Simulation summary

The reaction O-[C3H9Si]* + Si2Cl6 → O-Si(SiCl3)Cl2* + [C3H9Si]Cl at a full inhibitor layer of (dimethylamino)trimethylsilane (bound by SiMe3(NMe2) + H* → SiC3H9* + C2H7N; 2.8 per nm²), less one molecule per cell, on amorphous SiO2 with 4.1 OH per nm² (1.45 nm² cell) was studied in ωB97M-V//r2SCAN+rVV10 (remark: not checked against measurements; a higher saddle may lie on the way; one patch of a glass that a learned potential made; the slab has a lower form), where its ETS relative to the separated reactants equals 1.74 eV and its activation barrier from the adsorbed state equals 2.40 eV. The reaction P=O + H2O → P(OH)-OH of one molecule with one P=O bond in P-doped amorphous SiO2 (PSG) with eight Si atoms for every P atom (simulation cell Si32P4O74) (at one 1.45 Å bond picked as typical, with the attacked P bonded to O at 1.45, O at 1.57, O at 1.57 and O at 1.58 Å, and the double bond's O to 1 P) was studied in r2SCAN+rVV10 (remark: barely checked against measurements; the glass is a bond-switching model; probably about 0.2 eV too low, to judge by coupled cluster on molecules), where its transition-state energy relative to the gas-phase molecule and pristine glass equals 1.09 eV and its activation energy relative to the molecule's lowest-energy state next to the bond equals 1.58 eV. The reaction O-H* + Hf(OtBu)4 → O-Hf(OtBu)3* + tBuOH (Hf(OtBu)4 = tetrakis(tert-butoxo)hafnium) at a full inhibitor layer of butanethiol (bound by BuSH + OH* → C4H9S* + H2O; 3.3 per nm²) on a-HfO2 (6.7 OH/nm²) (1.19 nm² cell) was studied in optB88-vdW//r2SCAN+rVV10 (remark: not checked against measurements; a surface atom is drawn up, over an unknown barrier; an unconfirmed saddle; one patch of a glass that a learned potential made), where its ETS relative to the separated reactants equals 0.13 eV and its change in transition-state energy due to the inhibitor (inhibited − uninhibited, most favorable site on each) equals 2.18 eV. The reaction O-H* + Ru(tmm)(CO)3 → O-Ru(CO)3(tmm·H)* (Ru(tmm)(CO)3 = tricarbonyl(trimethylenemethane)ruthenium) at a full inhibitor layer of (dimethylamino)trimethylsilane (bound by SiMe3(NMe2) + H* → SiC3H9* + C2H7N; 2.5 per nm²), less one molecule per cell, on amorphous Si2N2O (1.7 NH2/nm², 3.4 OH/nm², 3.4 NH/nm²) (1.18 nm² cell) was studied in ωB97M-V//r2SCAN+rVV10 (remark: not checked against measurements; its edge-sharing tetrahedra may be unusually reactive; one patch of a glass that a learned potential made; the slab has a lower form), where its ETS relative to the separated reactants equals 1.68 eV, its activation barrier from the adsorbed state equals 2.37 eV, its change in transition-state energy due to the inhibitor (inhibited − uninhibited, most favorable site on each) equals 1.20 eV and its energy change of reaction from isolated reactants to adsorbed products equals 0.33 eV. The reaction MoO2Cl2 → MoO2Cl* + Cl* at a full inhibitor layer of butylphosphonic acid (bound by BuPO3H2 → PC4H10O3* + ½ H2; 5.4 per nm²) on clean W(110) (1.48 nm² cell) was studied in rev-vdW-DF2//r2SCAN+rVV10 (remark: not checked against measurements; an inhibitor lifts off the surface, over an unknown barrier; from a constrained structure, not a true saddle; includes a rearrangement of the surface; the inhibitors move aside, over an unknown barrier; the top may be a constrained point on the way into the layer), where its ETS relative to the separated reactants equals 0.64 eV. The reaction [C4H10O3Si]H* + MoO2Cl2 → [C4H10O3Si]MoO2Cl* + HCl at a full inhibitor layer of butyltrihydroxysilane (bound by Si(nBu)(OH)3 + OH* → SiC4H11O3* + H2O; 3.6 per nm²), less one molecule per cell, on a-Al2O3 (7.2 OH/nm²) (1.11 nm² cell) was studied in optB88-vdW//r2SCAN+rVV10 (remark: not checked against measurements; an unconfirmed saddle; one patch of a glass that a learned potential made; the reference layer relaxed to a lower form; the slab has a lower form), where its ETS relative to the separated reactants equals 0.03 eV and its activation barrier from the adsorbed state equals 1.12 eV. The reaction RuO4 → RuO4* (in which the surface's Si-N bond parts) at a full inhibitor layer of HCOOH (bound by HCOOH + NH2* → CHO2* + NH3; 4.3 per nm²), less one molecule per cell, on amorphous Si3N4 with 4.3 NH2 and 4.3 NH per nm² (1.16 nm² cell) was studied in HSE06-D3(BJ)//r2SCAN+rVV10 (remark: not checked against measurements; a higher saddle may lie on the way; from a constrained structure, not a true saddle; its edge-sharing tetrahedra may be unusually reactive; one patch of a glass that a learned potential made; the slab has a lower form), where its ETS relative to the separated reactants equals 1.31 eV, its activation barrier from the adsorbed state equals 1.93 eV and its change in transition-state energy due to the inhibitor (inhibited − uninhibited, most favorable site on each) equals 0.76 eV. Within r2SCAN on r2SCAN+rVV10 geometries, the reaction Si-H + H2 → Si-H + H2 of one molecule with one Si-H bond in amorphous hydrogenated silicon carbide (a-SiC:H) containing 42 at.% hydrogen (Si40C44H60 model) (lowest found in a search over such bonds) (remark: barely checked against measurements; the glass is a bond-switching model; probably about 0.2 eV too low, to judge by coupled cluster on molecules) is found to have a transition-state energy relative to the gas-phase molecule and pristine glass of 2.37 eV. The reaction GaCl3 → GaCl2* + Cl* on TiN (100), bare (1.16 nm² cell) was studied in rev-vdW-DF2//r2SCAN+rVV10 (remark: r2SCAN+rVV10 missed its lab check on barriers; a higher saddle may lie on the way; other bonds change too; the saddle may be that of another motion), where its ETS relative to the separated reactants equals -2.80 eV. The reaction Hf(NMe2)4 → C8H23HfN4* + H* (by C-H scission; Hf(NMe2)4 = tetrakis(dimethylamido)hafnium) at a full inhibitor layer of benzaldehyde (bound by benzaldehyde → C7H5O* + ½ H2; 2.5 per nm²), less one molecule per cell, on clean Ru(0001) (1.57 nm² cell) was studied in optB88-vdW//r2SCAN+rVV10 (remark: not checked against measurements), where its ETS relative to the separated reactants equals -0.14 eV, its activation barrier from the adsorbed state equals 0.87 eV, its change in transition-state energy due to the inhibitor (inhibited − uninhibited, most favorable site on each) equals 2.58 eV and its energy change of reaction from isolated reactants to adsorbed products equals -0.65 eV. The reaction CoCp2 → Co(C5H5)* + C5H5* (CoCp2 = bis(cyclopentadienyl)cobalt) at a full inhibitor layer of butanethiol (bound by BuSH → C4H9S* + ½ H2; 6.1 per nm²), less one molecule per cell, on clean Cu(111) (1.48 nm² cell) was studied in rev-vdW-DF2//r2SCAN+rVV10 (remark: not checked against measurements; a surface atom is drawn up, over an unknown barrier; from a constrained structure, not a true saddle), where its ETS relative to the separated reactants equals 3.60 eV, its activation barrier from the adsorbed state equals 4.00 eV and its change in transition-state energy due to the inhibitor (inhibited − uninhibited, most favorable site on each) equals 2.86 eV. The reaction Si-CH3 + H2 → Si-H + CH4 of one molecule with one Si-CH3 bond in carbon-doped oxide (SiCOH) with two CH3 for every three Si (amorphous Si27C18O45H54 model) (at one 1.84 Å bond picked for a low product, with the attacked Si bonded to 3 O and 1 C, and the leaving C to 3 H and 1 Si at angles of 107°, 112° and 113° to the bond) was studied in rev-vdW-DF2 on r2SCAN+rVV10 geometries (remark: barely checked against measurements; the glass is a bond-switching model; other bonds change too; probably about 0.2 eV too low, to judge by coupled cluster on molecules), where its transition-state energy relative to the gas-phase molecule and pristine glass equals 2.98 eV and its activation energy relative to the molecule's lowest-energy state next to the bond equals 2.96 eV. Within r2SCAN+rVV10, the reaction Si-CH3 + H2O → Si-OH + CH4 of one molecule with one Si-CH3 bond in carbon-doped oxide (SiCOH) with one CH3 per Si (amorphous Si22C22O33H66 model) (at one 1.85 Å bond picked for a low transition state, with the attacked Si bonded to 2 O and 2 C, and the leaving C to 3 H and 1 Si at angles of 111°, 111° and 113° to the bond) (remark: barely checked against measurements; the glass is a bond-switching model; probably about 0.2 eV too low, to judge by coupled cluster on molecules) is found to have a transition-state energy relative to the gas-phase molecule and pristine glass of 1.59 eV and an activation energy relative to the molecule's lowest-energy state next to the bond of 2.07 eV. Within HSE06-D3(BJ)//r2SCAN+rVV10, the reaction O-[C5H13O2Si]* + Ru(EtCp)2 → O-Ru(EtCp)* + [C5H13O2Si]EtCp (Ru(EtCp)2 = bis(ethylcyclopentadienyl)ruthenium) at a full inhibitor layer of trimethoxy(propyl)silane (bound by Si(nPr)(OMe)3 + H* → SiC5H13O2* + CH4O; 1.6 per nm²), less one molecule per cell, on amorphous Ta2O5 with 4.7 OH per nm² (1.27 nm² cell) (remark: not checked against measurements; from a constrained structure, not a true saddle; one patch of a glass that a learned potential made; the slab has a lower form) is found to have an ETS relative to the separated reactants of 4.68 eV and an activation barrier from the adsorbed state of 5.96 eV. The reaction SiH3(NiPr2) → SiH2(NiPr2)* + H* (SiH3(NiPr2) = (diisopropylamino)silane) at a full inhibitor layer of aniline (bound by aniline → C6H6N* + ½ H2; 2.6 per nm²), less one molecule per cell, on clean Mo(110) (1.54 nm² cell) was studied in r2SCAN+rVV10 (remark: not checked against measurements; from a constrained structure, not a true saddle; the true top may be higher), where its ETS relative to the separated reactants equals -3.38 eV and its activation barrier from the adsorbed state equals 0.19 eV. The reaction MoCl5 → MoCl4* + Cl* at a full inhibitor layer of acetic acid (bound by AcOH + OH* → C2H3O2* + H2O; 4.5 per nm²) on hydroxylated monoclinic ZrO2(-111), with 4.5 bridging OH per nm² (1.33 nm² cell) was studied in HSE06-D3(BJ)//r2SCAN+rVV10 (remark: not checked against measurements; a higher saddle may lie on the way; an unconfirmed saddle; other bonds change too), where its ETS relative to the separated reactants equals 0.10 eV, its activation barrier from the adsorbed state equals 0.98 eV and its change in transition-state energy due to the inhibitor (inhibited − uninhibited, most favorable site on each) equals 3.52 eV.